crystal	space group	method	computed VBM–CBM gap [eV]	experimental value
CV2	P-3m1	DFT (PBE)	0.0	VC0.5 (alloy, orthorhombic, Pbcn): band gap = 0 eV (a metal, no gap)